Computed values

Compound	Symmetry	Case	Functional	Result
Ce2NAs	R-3m	(11-20) surface, 5.6 Å film	DFT-PBEsol	average distance from each atom to its closest neighbor 2.508 Å; film thickness t from the outermost nuclear positions 4.360 Å; minimum interatomic distance 2.338 Å
ZnO	P42/mnm	(110) surface, 5.9 Å film	DFT-r2SCAN	average distance from each atom to its closest neighbor 1.868 Å; film thickness t from the outermost nuclear positions 3.816 Å; minimum interatomic distance 1.840 Å
intermetallic VMoNi4 (110) surface	#12	4.9 Å film	DFT-PBE	average distance from each atom to its closest neighbor 2.409 Å; film thickness t from the outermost nuclear positions 3.832 Å; minimum interatomic distance 2.381 Å
ordered Cd0.5Zn0.5Te (100) surface	#31	4.5 Å film	DFT-r2SCAN	average distance from each atom to its closest neighbor 2.622 Å; film thickness t from the outermost nuclear positions 2.848 Å; minimum interatomic distance 2.569 Å
LaMn2Ge2	I4/mmm	(101) surface, 11.3 Å film	DFT-PBEsol	average distance from each atom to its closest neighbor 2.523 Å; film thickness t from the outermost nuclear positions 10.29 Å; minimum interatomic distance 2.366 Å
Zr	Fm-3m	(001) surface, 11.2 Å film	DFT-r2SCAN	average distance from each atom to its closest neighbor 3.105 Å; film thickness t from the outermost nuclear positions 8.812 Å; minimum interatomic distance 3.080 Å
intermetallic Cu2Al3 (0001) surface	#164	20.2 Å film	DFT-PBE	average distance from each atom to its closest neighbor 2.497 Å; film thickness t from the outermost nuclear positions 18.80 Å; minimum interatomic distance 2.439 Å
indium gallium aluminum nitride InGaAl2N4	#156	(11-20) facet, 8.1 Å film	DFT-PBE	average distance from each atom to its closest neighbor 1.905 Å; film thickness t from the outermost nuclear positions 7.153 Å; minimum interatomic distance 1.780 Å
BiSb3Se3Te3	#8	free-standing 2D crystal, 1 layer	PBE+D3(BJ)	average distance from each atom to its closest neighbor 2.860 Å; distance between the outermost atomic planes 7.440 Å; lattice parameter along the a axis 4.152 Å; lattice constant b 7.191 Å
zinc-blende InSb (110) surface	#216	4.6 Å film	DFT-PBEsol	average distance from each atom to its closest neighbor 2.784 Å; film thickness t from the outermost nuclear positions 2.954 Å; minimum interatomic distance 2.784 Å
intermetallic TiPt3	-	(111)-oriented film, about 9 Å thick, with Ir for the outermost Pt	DFT-PBEsol	average distance from each atom to its closest neighbor 2.616 Å; distance between the outermost atomic planes 6.602 Å; shortest interatomic distance between a substituted site and the remainder of the film 2.532 Å
intermetallic CaMg (11-20) surface	#166	7.4 Å film	DFT-PBE	average distance from each atom to its closest neighbor 3.329 Å; film thickness t from the outermost nuclear positions 5.788 Å; minimum interatomic distance 3.262 Å
intermetallic Sc2PtZn (110) surface	#225	6.9 Å film	DFT-PBEsol	average distance from each atom to its closest neighbor 2.755 Å; film thickness t from the outermost nuclear positions 4.837 Å; minimum interatomic distance 2.612 Å
tantalum tungsten carbide Ta4WC5	#87	(100) facet, 10.6 Å film	DFT-PBE	average distance from each atom to its closest neighbor 2.126 Å; film thickness t from the outermost nuclear positions 9.999 Å; minimum interatomic distance 2.030 Å
lead bismuth selenide PbBi2Se4	#166	free-standing 2D crystal, 2 layers	rev-vdW-DF2	average distance from each atom to its closest neighbor 2.955 Å; distance between the outermost atomic planes 23.83 Å; mean layer spacing 13.20 Å
RbYS2	R-3m	(11-20) surface, 6.1 Å film	DFT-r2SCAN	average distance from each atom to its closest neighbor 2.818 Å; film thickness t from the outermost nuclear positions 4.752 Å; minimum interatomic distance 2.589 Å
CoCuAl3	P3m1	(11-20) surface, 4.0 Å film	DFT-PBEsol	average distance from each atom to its closest neighbor 2.393 Å; film thickness t from the outermost nuclear positions 2.285 Å; minimum interatomic distance 2.348 Å
intermetallic FePtNi (100) surface	#44	6.7 Å film	DFT-PBE	average distance from each atom to its closest neighbor 2.500 Å; film thickness t from the outermost nuclear positions 5.277 Å; minimum interatomic distance 2.437 Å
ordered Hf0.5Zr0.5Si (100) surface	#31	5.6 Å film	DFT-PBEsol	average distance from each atom to its closest neighbor 2.530 Å; film thickness t from the outermost nuclear positions 3.961 Å; minimum interatomic distance 2.408 Å
W4Mo3	I4/mmm	(001) surface, 11.0 Å film	DFT-r2SCAN	average distance from each atom to its closest neighbor 2.673 Å; film thickness t from the outermost nuclear positions 9.125 Å; minimum interatomic distance 2.630 Å
layered hexagonal AlN (0001) surface	-	6.3 Å film	DFT-PBE	average distance from each atom to its closest neighbor 1.916 Å; film thickness t from the outermost nuclear positions 4.268 Å; minimum interatomic distance 1.914 Å
intermetallic Sc2Ni2Sn (100) surface	#127	7.1 Å film	DFT-PBE	average distance from each atom to its closest neighbor 2.581 Å; film thickness t from the outermost nuclear positions 5.594 Å; minimum interatomic distance 2.486 Å
Ni2Cu3	I4/mmm	(110) surface, 3.5 Å film	DFT-PBEsol	average distance from each atom to its closest neighbor 2.389 Å; film thickness t from the outermost nuclear positions 1.756 Å; minimum interatomic distance 2.346 Å
WGeSi (100) surface	#12	16.0 Å film	DFT-PBEsol	average distance from each atom to its closest neighbor 2.613 Å; film thickness t from the outermost nuclear positions 14.95 Å; minimum interatomic distance 2.525 Å